First-principles data

Mg3Al2O6 (space group R3m), neutral Mg-site vacancy (site 2 of 3), 44-atom cell, from the pure elements by DFT-PBEsol -> defect formation energy 8.48 eV
CdZn5O6 (space group P3m1), neutral Li interstitial defect, 36-atom cell, from the pure elements by MACE-MPA-0 (machine-learned potential) -> defect formation energy -0.39 eV
La2Pt3AuSi4 (space group C2), neutral La-site vacancy (next to 2 Au, 8 Pt and 8 Si), 30-atom cell, from the pure elements by DFT-PBEsol -> defect formation energy 4.85 eV
HfMoPb2S4 (space group P-6m2), neutral Mo-site vacancy, 32-atom cell, from the pure elements by DFT-PBE (remark: doubtful: it includes the strain energy of another functional's geometry) -> defect formation energy 3.25 eV
Bi3SbSTe5 (space group P1), neutral Bi-site vacancy (site 3 of 3), 30-atom cell, from the pure elements by PBE+D3(BJ) -> defect formation energy 2.28 eV
beta-germanium nitride (space group P6_3/m), neutral Ge-site vacancy, 28-atom cell, N-rich by r2SCAN+D3(BJ) (remark: doubtful: it includes the strain energy of another functional's geometry) -> defect formation energy 8.79 eV
B13C2 (space group R-3m), neutral B vacancy (next to 2 C), 30-atom cell, C-rich by DFT-PBE -> defect formation energy 0.70 eV
2H-silicon carbide, neutral C-site vacancy, 48-atom cell, Si-rich by DFT-PBEsol -> defect formation energy 4.31 eV
LaYAl2O6 (space group R32), neutral Al vacancy, 40-atom cell, from the pure elements by MACE-MPA-0 (machine-learned potential) -> defect formation energy 11.17 eV
YScInN3 (space group P3m1), neutral Y-site vacancy, 24-atom cell, from the pure elements by DFT-PBEsol (remark: doubtful) -> defect formation energy 8.64 eV
Si3Sn (space group P-4m2), neutral Si-on-Sn antisite, under +1.6% of biaxial strain in the (001) plane, 32-atom cell, Si-rich by DFT (r2SCAN) -> defect formation energy 0.37 eV
BiSb5Te9 (space group P1), neutral Te-site vacancy (site 4 of 9), 30-atom cell, from the pure elements by MACE-MPA-0+D3(BJ) (machine-learned potential) -> defect formation energy 1.45 eV
BaRh2 (space group Fd-3m), neutral Ba-site vacancy, 24-atom cell, Ba-rich by DFT-PBEsol (remark: doubtful) -> defect formation energy 2.90 eV
GaAlP2 (space group P-4m2), neutral Ga-site vacancy, 32-atom cell, from the pure elements by SevenNet-l3i5+D3(BJ) (machine-learned potential) -> defect formation energy 3.24 eV
CuCrS2 (copper chromium disulfide) (space group R3m), neutral H interstitial defect, 28-atom cell, from the pure elements by WC (remark: doubtful: it includes the strain energy of another functional's geometry) -> defect formation energy 0.63 eV
TaW2N3 (space group P-6m2), neutral W-site vacancy, 24-atom cell, from the pure elements by PET-MAD-S 1.6 (machine-learned potential) -> defect formation energy -2.54 eV
In2PAs (space group R3m), neutral As-site vacancy (site 1 of 2), 32-atom cell, from the pure elements by PBE+D3(BJ) (remark: doubtful: it includes the strain energy of another functional's geometry) -> defect formation energy 2.46 eV
L12 NbZn3, neutral Nb-site vacancy, 32-atom cell, Zn-rich by DFT-PBEsol -> defect formation energy 1.54 eV
Cd4Zn2S5Se (space group P1), neutral S vacancy (site 3 of 5), 24-atom cell, from the pure elements by DFT-PBE -> defect formation energy 2.35 eV
Al2InGaO6 (space group P-3m1), neutral interstitial O, 30-atom cell, from the pure elements by DFT (LDA) (remark: doubtful: it includes the strain energy of another functional's geometry) -> defect formation energy 0.78 eV
WTiC2 (space group R-3m), neutral W vacancy, 28-atom cell, from the pure elements by DFT (LDA) (remark: doubtful: it includes the strain energy of another functional's geometry) -> defect formation energy 4.07 eV
HfNbN2 (space group P-3m1), neutral Hf vacancy, 32-atom cell, from the pure elements by revTPSS (remark: doubtful: it includes the strain energy of another functional's geometry) -> defect formation energy 3.02 eV
AgAuO (space group Cmme), neutral O-site vacancy, 24-atom cell, from the pure elements by DFT-PBEsol (remark: doubtful) -> defect formation energy 0.47 eV
TaNb2N3 (space group P-6m2), neutral C interstitial defect, 24-atom cell, from the pure elements by DFT-PBE (remark: doubtful: it includes the strain energy of another functional's geometry) -> defect formation energy 6.39 eV
dhcp palladium, neutral H interstitial defect, 36-atom cell, from the pure elements by DFT-PBEsol -> defect formation energy -0.28 eV
Pt3S2Se4 (space group C2/m), neutral Pt-site vacancy (next to 1 S and 5 Se), 27-atom cell, from the pure elements by r2SCAN+rVV10 (remark: doubtful: the cell, or its vacuum, may be too small for this result) -> defect formation energy 2.97 eV
alpha-Ga4GeO8 (space group C2/m), neutral O-site vacancy (next to 2 Ga and 1 Ge), 26-atom cell, from the pure elements by DFT-PBE -> defect formation energy 4.30 eV
Ga5AlAs6 (space group R3), neutral Al-on-As antisite (site 3 of 4), 48-atom cell, from the pure elements by DFT (r2SCAN) (remark: doubtful: it includes the strain energy of another functional's geometry) -> defect formation energy 3.17 eV
Rh3Si2 (space group P-3m1), neutral Rh-site vacancy (11-fold site), under -1% of biaxial strain in the (0001) plane, 30-atom cell, Si-rich by SevenNet-0 (machine-learned potential) -> defect formation energy 0.03 eV
Pd2Si (space group P31m), neutral Pd-on-Si antisite (site 1 of 2), 27-atom cell, Si-rich by PET-MAD-S 1.6 (machine-learned potential) -> defect formation energy 2.51 eV
InGa4P4Sb (space group Cm), neutral Ga-site vacancy (site 3 of 4), 30-atom cell, from the pure elements by DFT (LDA) (remark: doubtful: it includes the strain energy of another functional's geometry) -> defect formation energy 4.16 eV
InGa2AlAs4 (space group P-4m2), neutral As-site vacancy (next to 2 Ga and 2 In), 64-atom cell, from the pure elements by PET-OMat-S (machine-learned potential) -> defect formation energy 2.09 eV